First-principles data

crystal, system, theory, remark, result
elementary step SiI₂OCH(CH₃)₂* → CH₃CH(CH₃)O* + SiI₂* over Si/Ti-terminated C54-TiSi₂(131) with lattice axes ordered a < b < c, -, r²SCAN+rVV10//rev-vdW-DF2, the same calculation in rev-vdW-DF2 missed its lab check; further bonds break past the saddle, E_a from the adsorbed reactant 0.62 eV
the reaction AlH3(N(CH3)3)* → AlH2(N(CH3)3)* + H* on Al-terminated θ-CuAl2(001) precovered with 1.1 iPr-amd per nm², "1.83 nm² cell, iPr-amd: N,N'-diisopropylacetamidinate", RPBE//rev-vdW-DF2, the saddle is mainly another motion than the bond's breaking, E_a from the adsorbed reactant 0.63 eV; transition-state energy relative to the gas-phase reactant 0.21 eV
reaction SiH3CH3* → SiH2CH3* + H* on Si-terminated CoSi2(111) precovered with 2.7 Me-amd per nm², "1.49 nm² cell, Me-amd: N,N'-dimethylacetamidinate", RPBE//rev-vdW-DF2, "the layer rearranges into a lower form than its reference; the layer has a lower arrangement that the search missed; counts from the reactant's rearranged layer; the top may be too high, as its layer is in a higher form than the reactant's; the reactant is unbound in this method, so this means little", E_a from the adsorbed reactant 1.58 eV
reaction Ir(MeCp)(chd)* → Ir(chd)* + (MeCp)* on Ir(211) precovered with 7.7 CO per nm², "1.82 nm² cell, chd: 1,3-cyclohexadiene", r²SCAN+rVV10//rev-vdW-DF2, "the same calculation in rev-vdW-DF2 missed its lab check on clean surfaces' barriers; an adsorbate's ring lies on the surface, and has nearly left its metal", E_a from the adsorbed reactant 0.14 eV
the reaction SiCl4* → SiCl3* + Cl* on Si-terminated Mo3Si(110) precovered with 3.0 CO per nm², 1.35 nm² cell, r²SCAN+rVV10//rev-vdW-DF2, the same calculation in rev-vdW-DF2 missed its lab check on clean surfaces' barriers; DFT didn't follow the whole path, E_a from the adsorbed reactant 0.44 eV
elementary step Ru(CO)₃* → Ru(CO)₂* + CO* on RuAl(110) with mixed Al/Ru termination, -, RPBE//rev-vdW-DF2, -, E_a from the adsorbed reactant 0.07 eV
H₂_ad → 2 H_ad on Mo(321) with a preadsorbed Cl layer of 7.2 atoms nm⁻², cell cross-section 1.11 nm^2, RPBE//rev-vdW-DF2, -, "E_a from the adsorbed reactant 0.19 eV; activation energy of the reverse reaction from the separately adsorbed products 0.84 eV; transition-state energy relative to the gas-phase reactant 0.14 eV; change in transition-state energy from the clean surface, with both energies relative to the gas 0.38 eV"
reaction IrCl(CO)3* → Ir(CO)3* + Cl* on Si-terminated IrSi(011) (axes b < a < c) precovered with 3.8 N(CH3)2 per nm², cell cross-section 1.57 nm^2, optB88-vdW//rev-vdW-DF2, the same calculation in rev-vdW-DF2 missed its lab check on clean surfaces' barriers; it may split as it lands, E_a from the adsorbed reactant 0.08 eV
the reaction HCOOH* → HCOO* + H* on Rh(111) precovered with 1.3 (Cp) per nm², 1.57 nm² cell, RPBE//rev-vdW-DF2, -, E_a from the adsorbed reactant 0.43 eV; activation energy of the reverse reaction from the separately adsorbed products 0.92 eV
the reaction Co(Me-amd)2* → Co(Me-amd)* + Me-amd* on Co/Si-terminated CoSi(100) precovered with 2.6 N(CH3)2 per nm², "1.56 nm² cell, Me-amd: N,N'-dimethylacetamidinate", optB88-vdW//rev-vdW-DF2, the same calculation in rev-vdW-DF2 missed its lab check on clean surfaces' barriers; a lower path may have been missed; DFT didn't follow the whole path, E_a from the adsorbed reactant 0.26 eV; transition-state energy relative to the gas-phase reactant -2.63 eV
the reaction CH3C(CH2)N* → CH3C(CH)N* + H* on Ni/Si-terminated NiSi(010) (axes b < a < c), -, optB88-vdW//rev-vdW-DF2, the same calculation in rev-vdW-DF2 missed its lab check, E_a from the adsorbed reactant 1.23 eV
Ta(CH₃OH)(CH₃O)₂(NH₂)* → Ta(CH₃O)₂(NH₂)* + CH₃OH* on the N-terminated ε-TaN(101̄1) surface, -, rev-vdW-DF2, this method missed its lab check, E_a from the adsorbed reactant 0.36 eV